Calculated properties

ordered Sn0.5Ge0.5Se in P2_1/m, sheet, 2 ML | DFT (LDA) | electron affinity χ: 4.19 eV
ilmenite-type zinc metatitanate(0001), 9.4 Å thick film | DFT-PBE | electron affinity χ: 3.23 eV
MoSeTe in P-3m1, sheet, 3 ML | PBE0@PBE (remark: doubtful) | electron affinity χ: 3.82 eV
In5P2As2Sb(100) in Imm2, 8.7 Å thick film | PBE+D3(BJ) | electron affinity χ: 3.89 eV
GaInPSb in R3m, (11-20) surface, 8.5 Å film | DFT-PBE | electron affinity χ: 3.83 eV
ordered Ga0.5Al0.5N(11-20) in P3m1, 9.4 Å thick film | DFT (LDA) | electron affinity χ: 3.81 eV
Pt3HfS3Se5 in Pm, sheet, 1 layer thick | PBE+D3(BJ) (remark: doubtful) | electron affinity χ: 4.75 eV
AlN in P-6m2, sheet, 2 layers | rVV10 (remark: doubtful) | electron affinity χ: 3.27 eV; vs lab value: AlN (phase not stated): electron affinity = 1.9 eV (clean surface, approximate)
ordered Sc0.5In0.5N(110) in P4/mmm, 4.6 Å thick film | DFT (LDA) | electron affinity χ: 3.88 eV
PdSeS(010) in P2_1/c, 8.5 Å thick film | vdW-DF2 | electron affinity χ: 5.01 eV
MoWTe2S2, sheet | DFT-PBEsol | electron affinity χ: 3.73 eV
Ge2BiSbTe5 in Cm, (010) surface, 12.1 Å film | DFT-PBEsol | electron affinity χ: 4.11 eV